Relaxed structures from a DFT study of acetic acid adsorbed on bare TaC(100)

They can include metastable forms and reference structures, such as a clean host or a free molecule. Learned potentials proposed many of the starting structures, and made any amorphous part.

A slab (C54H4O2Ta52), relaxed in r2SCAN+rVV10 with the first 52 atoms held:
112
Lattice="11.3545 0 0 0 11.3545 0 0 0 28" pbc="T T F"
C 0 0 5
Ta 2.184 0.437 5
C 4.367 0.873 5
Ta 6.551 1.31 5
C 8.734 1.747 5
Ta 10.918 2.184 5
C 1.747 2.62 5
Ta 3.93 3.057 5
C 6.114 3.494 5
Ta 8.298 3.93 5
C 10.481 4.367 5
Ta 1.31 4.804 5
C 3.494 5.241 5
Ta 5.677 5.677 5
C 7.861 6.114 5
Ta 10.044 6.551 5
C 0.873 6.987 5
Ta 3.057 7.424 5
C 5.241 7.861 5
Ta 7.424 8.298 5
C 9.608 8.734 5
Ta 0.437 9.171 5
C 2.62 9.608 5
Ta 4.804 10.044 5
C 6.987 10.481 5
Ta 9.171 10.918 5
Ta 0 0 7.227
C 2.184 0.437 7.227
Ta 4.367 0.873 7.227
C 6.551 1.31 7.227
Ta 8.734 1.747 7.227
C 10.918 2.184 7.227
Ta 1.747 2.62 7.227
C 3.93 3.057 7.227
Ta 6.114 3.494 7.227
C 8.298 3.93 7.227
Ta 10.481 4.367 7.227
C 1.31 4.804 7.227
Ta 3.494 5.241 7.227
C 5.677 5.677 7.227
Ta 7.861 6.114 7.227
C 10.044 6.551 7.227
Ta 0.873 6.987 7.227
C 3.057 7.424 7.227
Ta 5.241 7.861 7.227
C 7.424 8.298 7.227
Ta 9.608 8.734 7.227
C 0.437 9.171 7.227
Ta 2.62 9.608 7.227
C 4.804 10.044 7.227
Ta 6.987 10.481 7.227
C 9.171 10.918 7.227
C 0 0.001 9.45
Ta 2.147 0.427 9.409
Ta 6.554 1.311 9.382
Ta 10.926 2.146 9.406
Ta 3.936 3.059 9.388
Ta 8.294 3.934 9.388
Ta 1.311 4.8 9.382
Ta 5.677 5.676 9.386
Ta 10.043 6.556 9.38
Ta 3.059 7.42 9.387
Ta 7.42 8.295 9.389
Ta 0.428 9.209 9.428
Ta 4.8 10.044 9.383
Ta 9.209 10.926 9.409
C 4.361 0.872 9.475
C 8.734 1.749 9.475
C 1.75 2.619 9.475
C 6.115 3.492 9.475
C 10.483 4.361 9.474
C 3.492 5.24 9.474
C 7.863 6.114 9.474
C 0.871 6.992 9.475
C 5.24 7.862 9.474
C 9.604 8.735 9.475
C 2.621 9.605 9.476
C 6.994 10.484 9.475
Ta 4.368 0.875 11.536
Ta 8.725 1.755 11.536
Ta 1.754 2.63 11.536
Ta 6.111 3.493 11.537
Ta 10.48 4.364 11.534
Ta 3.497 5.243 11.536
Ta 7.86 6.106 11.537
Ta 0.875 6.97 11.532
Ta 5.248 7.859 11.536
Ta 9.586 8.724 11.536
Ta 2.642 9.602 11.536
Ta 6.984 10.485 11.535
Ta 11.352 0.013 11.633
C 2.197 0.44 11.71
C 6.55 1.311 11.716
C 10.915 2.198 11.697
C 3.932 3.057 11.716
C 8.298 3.932 11.718
C 1.31 4.804 11.719
C 5.677 5.677 11.72
C 10.042 6.549 11.714
C 3.058 7.42 11.716
C 7.423 8.297 11.72
C 0.44 9.158 11.74
C 4.804 10.042 11.719
C 9.158 10.916 11.709
H 0.424 9.226 13.546
O 11.326 0.124 13.853
O 0.386 9.391 14.553
C 0.133 10.656 14.761
C 0.063 11.052 16.195
H 11.088 0.728 16.283
H 1.053 10.94 16.642
H 10.745 10.382 16.731

A slab (C54H4O2Ta52), relaxed in r2SCAN+rVV10 with the first 52 atoms held:
112
Lattice="11.3545 0 0 0 11.3545 0 0 0 28" pbc="T T F"
C 0 0 5
Ta 2.184 0.437 5
C 4.367 0.873 5
Ta 6.551 1.31 5
C 8.734 1.747 5
Ta 10.918 2.184 5
C 1.747 2.62 5
Ta 3.93 3.057 5
C 6.114 3.494 5
Ta 8.298 3.93 5
C 10.481 4.367 5
Ta 1.31 4.804 5
C 3.494 5.241 5
Ta 5.677 5.677 5
C 7.861 6.114 5
Ta 10.044 6.551 5
C 0.873 6.987 5
Ta 3.057 7.424 5
C 5.241 7.861 5
Ta 7.424 8.298 5
C 9.608 8.734 5
Ta 0.437 9.171 5
C 2.62 9.608 5
Ta 4.804 10.044 5
C 6.987 10.481 5
Ta 9.171 10.918 5
Ta 0 0 7.227
C 2.184 0.437 7.227
Ta 4.367 0.873 7.227
C 6.551 1.31 7.227
Ta 8.734 1.747 7.227
C 10.918 2.184 7.227
Ta 1.747 2.62 7.227
C 3.93 3.057 7.227
Ta 6.114 3.494 7.227
C 8.298 3.93 7.227
Ta 10.481 4.367 7.227
C 1.31 4.804 7.227
Ta 3.494 5.241 7.227
C 5.677 5.677 7.227
Ta 7.861 6.114 7.227
C 10.044 6.551 7.227
Ta 0.873 6.987 7.227
C 3.057 7.424 7.227
Ta 5.241 7.861 7.227
C 7.424 8.298 7.227
Ta 9.608 8.734 7.227
C 0.437 9.171 7.227
Ta 2.62 9.608 7.227
C 4.804 10.044 7.227
Ta 6.987 10.481 7.227
C 9.171 10.918 7.227
Ta 0.456 9.164 9.347
Ta 2.189 0.386 9.403
Ta 6.55 1.314 9.382
Ta 10.917 2.185 9.389
Ta 3.934 3.054 9.377
Ta 8.295 3.929 9.381
Ta 1.296 4.833 9.404
Ta 5.678 5.67 9.377
Ta 10.079 6.56 9.405
Ta 3.018 7.46 9.423
Ta 7.428 8.303 9.387
Ta 4.785 10.04 9.393
Ta 9.181 10.915 9.391
C 4.367 0.875 9.475
C 8.736 1.744 9.473
C 1.747 2.618 9.468
C 6.112 3.495 9.47
C 10.477 4.363 9.471
C 3.49 5.247 9.475
C 7.869 6.119 9.474
C 0.873 7.002 9.467
C 5.239 7.857 9.473
C 9.618 8.737 9.468
C 2.614 9.603 9.502
C 6.986 10.481 9.465
C 0.005 11.349 9.467
Ta 11.331 0.048 11.53
Ta 4.376 0.905 11.536
Ta 8.72 1.745 11.533
Ta 1.748 2.635 11.526
Ta 6.122 3.5 11.533
Ta 10.464 4.342 11.539
Ta 3.513 5.229 11.53
Ta 7.865 6.109 11.532
Ta 5.268 7.838 11.537
Ta 9.559 8.742 11.531
Ta 6.978 10.487 11.526
Ta 0.864 6.895 11.615
C 2.186 0.451 11.684
C 6.554 1.313 11.712
C 10.919 2.18 11.736
C 3.935 3.053 11.709
C 8.297 3.933 11.716
C 1.315 4.8 11.748
C 5.677 5.675 11.717
C 10.032 6.546 11.697
C 3.074 7.409 11.661
C 7.431 8.299 11.732
Ta 2.735 9.644 11.714
C 4.813 10.045 11.747
C 9.165 10.926 11.693
C 0.364 9.198 12.076
C 0.875 9.026 13.525
O 2.166 9.427 13.662
O 0.881 7.48 13.752
H 1.736 7.317 14.175
H 10.329 9.145 14.541
H 11.25 10.665 14.492
C 11.33 9.579 14.608
H 0.402 9.364 15.589

A slab (C54H4O2Ta52), relaxed in r2SCAN+rVV10 with the first 52 atoms held:
112
Lattice="11.3545 0 0 0 11.3545 0 0 0 28" pbc="T T F"
C 0 0 5
Ta 2.184 0.437 5
C 4.367 0.873 5
Ta 6.551 1.31 5
C 8.734 1.747 5
Ta 10.918 2.184 5
C 1.747 2.62 5
Ta 3.93 3.057 5
C 6.114 3.494 5
Ta 8.298 3.93 5
C 10.481 4.367 5
Ta 1.31 4.804 5
C 3.494 5.241 5
Ta 5.677 5.677 5
C 7.861 6.114 5
Ta 10.044 6.551 5
C 0.873 6.987 5
Ta 3.057 7.424 5
C 5.241 7.861 5
Ta 7.424 8.298 5
C 9.608 8.734 5
Ta 0.437 9.171 5
C 2.62 9.608 5
Ta 4.804 10.044 5
C 6.987 10.481 5
Ta 9.171 10.918 5
Ta 0 0 7.227
C 2.184 0.437 7.227
Ta 4.367 0.873 7.227
C 6.551 1.31 7.227
Ta 8.734 1.747 7.227
C 10.918 2.184 7.227
Ta 1.747 2.62 7.227
C 3.93 3.057 7.227
Ta 6.114 3.494 7.227
C 8.298 3.93 7.227
Ta 10.481 4.367 7.227
C 1.31 4.804 7.227
Ta 3.494 5.241 7.227
C 5.677 5.677 7.227
Ta 7.861 6.114 7.227
C 10.044 6.551 7.227
Ta 0.873 6.987 7.227
C 3.057 7.424 7.227
Ta 5.241 7.861 7.227
C 7.424 8.298 7.227
Ta 9.608 8.734 7.227
C 0.437 9.171 7.227
Ta 2.62 9.608 7.227
C 4.804 10.044 7.227
Ta 6.987 10.481 7.227
C 9.171 10.918 7.227
Ta 2.184 0.433 9.382
Ta 6.551 1.309 9.385
Ta 10.917 2.188 9.38
Ta 3.933 3.053 9.387
Ta 8.294 3.928 9.389
Ta 1.302 4.842 9.428
Ta 5.673 5.677 9.383
Ta 10.082 6.559 9.409
C 0.873 6.989 9.45
Ta 3.02 7.415 9.409
Ta 7.428 8.298 9.382
Ta 0.445 9.133 9.406
Ta 4.809 10.047 9.388
Ta 9.168 10.922 9.388
C 4.366 0.873 9.474
C 8.736 1.747 9.474
C 1.745 2.625 9.475
C 6.113 3.495 9.474
C 10.477 4.368 9.475
C 3.495 5.238 9.476
C 7.867 6.117 9.475
C 5.234 7.859 9.475
C 9.608 8.736 9.475
C 2.623 9.607 9.475
C 6.988 10.479 9.475
C 0.002 11.348 9.474
Ta 4.37 0.876 11.536
Ta 8.734 1.739 11.537
Ta 1.748 2.603 11.532
Ta 6.121 3.492 11.536
Ta 10.46 4.357 11.536
Ta 3.515 5.235 11.536
Ta 7.857 6.118 11.535
Ta 5.242 7.863 11.536
Ta 9.599 8.742 11.536
Ta 2.628 9.617 11.536
Ta 6.984 10.48 11.537
Ta -0.001 11.351 11.534
Ta 0.871 7.001 11.633
C 2.184 0.437 11.719
C 6.55 1.31 11.72
C 10.916 2.182 11.714
C 3.932 3.053 11.716
C 8.296 3.93 11.72
C 1.313 4.79 11.74
C 5.678 5.675 11.719
C 10.031 6.549 11.709
C 3.071 7.427 11.71
C 7.424 8.298 11.716
C 0.434 9.185 11.698
C 4.806 10.044 11.716
C 9.171 10.919 11.718
H 1.308 4.86 13.545
O 0.844 7.11 13.854
O 1.27 5.024 14.553
C 1.011 6.288 14.761
C 0.946 6.686 16.195
H 0.528 7.684 16.286
H 1.958 6.677 16.606
H 0.36 5.962 16.759

A slab (C54H4O2Ta52), relaxed in r2SCAN+rVV10 with the first 52 atoms held:
112
Lattice="11.3545 0 0 0 11.3545 0 0 0 28" pbc="T T F"
C 0 0 5
Ta 2.184 0.437 5
C 4.367 0.873 5
Ta 6.551 1.31 5
C 8.734 1.747 5
Ta 10.918 2.184 5
C 1.747 2.62 5
Ta 3.93 3.057 5
C 6.114 3.494 5
Ta 8.298 3.93 5
C 10.481 4.367 5
Ta 1.31 4.804 5
C 3.494 5.241 5
Ta 5.677 5.677 5
C 7.861 6.114 5
Ta 10.044 6.551 5
C 0.873 6.987 5
Ta 3.057 7.424 5
C 5.241 7.861 5
Ta 7.424 8.298 5
C 9.608 8.734 5
Ta 0.437 9.171 5
C 2.62 9.608 5
Ta 4.804 10.044 5
C 6.987 10.481 5
Ta 9.171 10.918 5
Ta 0 0 7.227
C 2.184 0.437 7.227
Ta 4.367 0.873 7.227
C 6.551 1.31 7.227
Ta 8.734 1.747 7.227
C 10.918 2.184 7.227
Ta 1.747 2.62 7.227
C 3.93 3.057 7.227
Ta 6.114 3.494 7.227
C 8.298 3.93 7.227
Ta 10.481 4.367 7.227
C 1.31 4.804 7.227
Ta 3.494 5.241 7.227
C 5.677 5.677 7.227
Ta 7.861 6.114 7.227
C 10.044 6.551 7.227
Ta 0.873 6.987 7.227
C 3.057 7.424 7.227
Ta 5.241 7.861 7.227
C 7.424 8.298 7.227
Ta 9.608 8.734 7.227
C 0.437 9.171 7.227
Ta 2.62 9.608 7.227
C 4.804 10.044 7.227
Ta 6.987 10.481 7.227
C 9.171 10.918 7.227
Ta 2.188 0.44 9.388
Ta 6.548 1.314 9.389
Ta 10.919 2.18 9.382
Ta 3.93 3.057 9.386
Ta 8.298 3.935 9.383
Ta 1.312 4.798 9.387
Ta 5.673 5.675 9.387
Ta 10.035 6.588 9.409
Ta 3.053 7.423 9.382
Ta 7.462 8.306 9.428
C 9.609 8.734 9.45
Ta 0.399 9.163 9.406
Ta 4.809 10.045 9.38
Ta 9.179 10.88 9.409
C 0.002 0 9.475
C 4.367 0.872 9.474
C 8.737 1.741 9.475
C 1.745 2.62 9.475
C 6.115 3.494 9.474
C 10.48 4.373 9.475
C 3.493 5.242 9.474
C 7.859 6.113 9.475
C 0.873 6.984 9.475
C 5.245 7.863 9.475
C 2.614 9.606 9.474
C 6.988 10.485 9.475
Ta 0.008 0.009 11.536
Ta 4.36 0.874 11.537
Ta 8.739 1.751 11.535
Ta 1.746 2.623 11.537
Ta 6.112 3.486 11.536
Ta 10.483 4.366 11.536
Ta 3.496 5.237 11.536
Ta 7.855 6.092 11.536
Ta 0.883 6.98 11.536
Ta 5.223 7.86 11.532
Ta 2.617 9.608 11.534
Ta 6.977 10.503 11.536
Ta 9.621 8.736 11.633
C 2.185 0.436 11.718
C 6.55 1.312 11.72
C 10.918 2.184 11.716
C 3.93 3.057 11.72
C 8.296 3.93 11.719
C 1.31 4.802 11.716
C 5.674 5.676 11.716
C 10.047 6.537 11.709
C 3.057 7.424 11.719
C 7.411 8.295 11.74
C 0.451 9.173 11.698
C 4.802 10.046 11.714
C 9.169 10.931 11.71
H 7.478 8.315 13.545
O 9.733 8.758 13.853
O 7.644 8.349 14.552
C 8.909 8.6 14.761
C 9.299 8.706 16.194
H 10.381 8.711 16.287
H 8.896 9.637 16.597
H 8.86 7.888 16.765

A slab (C54H4O2Ta52), relaxed in rev-vdW-DF2 with the first 52 atoms held:
112
Lattice="11.3795 0 0 0 11.3795 0 0 0 28.0616" pbc="T T F"
C 0 0 5.011
Ta 2.189 0.438 5.011
C 4.377 0.875 5.011
Ta 6.565 1.313 5.011
C 8.753 1.751 5.011
Ta 10.942 2.189 5.011
C 1.751 2.626 5.011
Ta 3.939 3.064 5.011
C 6.128 3.502 5.011
Ta 8.316 3.939 5.011
C 10.504 4.377 5.011
Ta 1.313 4.815 5.011
C 3.502 5.253 5.011
Ta 5.69 5.69 5.011
C 7.878 6.128 5.011
Ta 10.066 6.565 5.011
C 0.875 7.002 5.011
Ta 3.064 7.44 5.011
C 5.253 7.878 5.011
Ta 7.44 8.316 5.011
C 9.629 8.753 5.011
Ta 0.438 9.191 5.011
C 2.626 9.629 5.011
Ta 4.815 10.066 5.011
C 7.002 10.504 5.011
Ta 9.191 10.942 5.011
Ta 0 0 7.243
C 2.189 0.438 7.243
Ta 4.377 0.875 7.243
C 6.565 1.313 7.243
Ta 8.753 1.751 7.243
C 10.942 2.189 7.243
Ta 1.751 2.626 7.243
C 3.939 3.064 7.243
Ta 6.128 3.502 7.243
C 8.316 3.939 7.243
Ta 10.504 4.377 7.243
C 1.313 4.815 7.243
Ta 3.502 5.253 7.243
C 5.69 5.69 7.243
Ta 7.878 6.128 7.243
C 10.066 6.565 7.243
Ta 0.875 7.002 7.243
C 3.064 7.44 7.243
Ta 5.253 7.878 7.243
C 7.44 8.316 7.243
Ta 9.629 8.753 7.243
C 0.438 9.191 7.243
Ta 2.626 9.629 7.243
C 4.815 10.066 7.243
Ta 7.002 10.504 7.243
C 9.191 10.942 7.243
Ta 2.193 0.392 9.426
Ta 6.565 1.316 9.406
Ta 10.942 2.189 9.412
Ta 3.942 3.061 9.403
Ta 8.313 3.938 9.406
Ta 1.302 4.843 9.426
Ta 5.691 5.683 9.403
Ta 10.098 6.574 9.427
Ta 3.028 7.472 9.444
Ta 7.444 8.32 9.41
Ta 0.457 9.183 9.377
Ta 4.794 10.061 9.418
Ta 9.201 10.939 9.414
C 4.377 0.876 9.496
C 8.755 1.748 9.493
C 1.75 2.624 9.491
C 6.126 3.502 9.491
C 10.501 4.374 9.494
C 3.498 5.258 9.495
C 7.886 6.132 9.495
C 0.875 7.014 9.482
C 5.251 7.875 9.495
C 9.638 8.756 9.488
C 2.621 9.625 9.514
C 7.001 10.504 9.488
C 0.004 11.374 9.487
Ta 11.357 0.042 11.559
Ta 4.386 0.903 11.566
Ta 8.742 1.749 11.562
Ta 1.752 2.637 11.557
Ta 6.134 3.506 11.564
Ta 10.489 4.355 11.568
Ta 3.52 5.242 11.56
Ta 7.881 6.122 11.562
Ta 0.868 6.92 11.639
Ta 5.277 7.858 11.566
Ta 9.585 8.76 11.56
Ta 6.995 10.509 11.556
C 2.19 0.452 11.711
C 6.568 1.315 11.737
C 3.943 3.06 11.733
C 8.316 3.94 11.739
C 5.69 5.687 11.74
C 10.055 6.56 11.722
C 3.08 7.426 11.689
Ta 2.732 9.662 11.73
C 9.186 10.948 11.717
C 10.944 2.183 11.757
C 1.317 4.811 11.766
C 7.448 8.317 11.753
C 4.824 10.066 11.767
C 0.368 9.216 12.126
C 0.886 9.045 13.576
O 2.184 9.446 13.7
O 0.887 7.481 13.796
H 1.752 7.314 14.223
H 10.361 9.165 14.611
H 11.295 10.692 14.559
C 11.372 9.597 14.671
H 0.429 9.377 15.656

A slab (C54H4O2Ta52), relaxed in vdW-DF2 with the first 52 atoms held:
112
Lattice="11.6168 0 0 0 11.6168 0 0 0 28.6468" pbc="T T F"
C 0 0 5.116
Ta 2.235 0.447 5.116
C 4.468 0.893 5.116
Ta 6.702 1.34 5.116
C 8.936 1.787 5.116
Ta 11.17 2.235 5.116
C 1.787 2.68 5.116
Ta 4.021 3.128 5.116
C 6.255 3.575 5.116
Ta 8.49 4.021 5.116
C 10.723 4.468 5.116
Ta 1.34 4.915 5.116
C 3.575 5.362 5.116
Ta 5.808 5.808 5.116
C 8.043 6.255 5.116
Ta 10.276 6.702 5.116
C 0.893 7.148 5.116
Ta 3.128 7.596 5.116
C 5.362 8.043 5.116
Ta 7.596 8.49 5.116
C 9.83 8.936 5.116
Ta 0.447 9.383 5.116
C 2.68 9.83 5.116
Ta 4.915 10.276 5.116
C 7.148 10.723 5.116
Ta 9.383 11.17 5.116
Ta 0 0 7.394
C 2.235 0.447 7.394
Ta 4.468 0.893 7.394
C 6.702 1.34 7.394
Ta 8.936 1.787 7.394
C 11.17 2.235 7.394
Ta 1.787 2.68 7.394
C 4.021 3.128 7.394
Ta 6.255 3.575 7.394
C 8.49 4.021 7.394
Ta 10.723 4.468 7.394
C 1.34 4.915 7.394
Ta 3.575 5.362 7.394
C 5.808 5.808 7.394
Ta 8.043 6.255 7.394
C 10.276 6.702 7.394
Ta 0.893 7.148 7.394
C 3.128 7.596 7.394
Ta 5.362 8.043 7.394
C 7.596 8.49 7.394
Ta 9.83 8.936 7.394
C 0.447 9.383 7.394
Ta 2.68 9.83 7.394
C 4.915 10.276 7.394
Ta 7.148 10.723 7.394
C 9.383 11.17 7.394
Ta 0.463 9.349 9.531
Ta 2.218 0.362 9.642
Ta 6.691 1.354 9.583
Ta 11.166 2.238 9.576
Ta 4.037 3.126 9.58
Ta 8.467 4.02 9.579
Ta 1.326 4.965 9.594
Ta 5.815 5.795 9.58
Ta 10.345 6.752 9.633
Ta 7.602 8.497 9.579
Ta 4.914 10.274 9.585
Ta 9.4 11.149 9.623
C 4.455 0.893 9.716
C 8.932 1.783 9.703
C 1.785 2.68 9.703
C 6.252 3.578 9.707
C 10.713 4.469 9.705
C 3.576 5.371 9.71
C 8.06 6.266 9.718
Ta 3.045 7.639 9.663
C 5.363 8.036 9.715
C 9.846 8.944 9.75
C 7.146 10.726 9.704
C 11.615 11.6 9.723
C 0.894 7.157 9.761
C 2.678 9.822 9.758
Ta 11.558 0.118 11.846
Ta 4.47 0.954 11.809
Ta 8.892 1.788 11.799
Ta 1.792 2.679 11.789
Ta 6.268 3.587 11.809
Ta 10.666 4.414 11.8
Ta 3.631 5.341 11.796
Ta 8.056 6.255 11.806
Ta 5.415 8.004 11.806
Ta 7.137 10.74 11.802
Ta 9.765 8.951 11.9
C 9.334 11.215 11.916
C 2.22 0.44 11.967
C 6.696 1.347 11.981
C 11.159 2.239 12.006
C 4.021 3.122 11.983
C 8.483 4.032 11.981
C 1.351 4.87 11.956
C 5.812 5.809 11.98
C 10.295 6.706 11.994
C 3.116 7.59 11.989
C 7.609 8.493 12.017
Ta 2.888 9.858 11.988
C 4.924 10.273 12.007
Ta 0.909 6.894 12.178
C 11.606 9.66 12.871
C 0.784 9.814 14.012
O 2.109 9.821 13.963
O 0.956 6.947 14.153
H 1.757 7.182 14.643
C 0.189 9.94 15.401
H 10.737 10.146 15.358
H 0.34 8.996 15.934
H 0.698 10.732 15.956
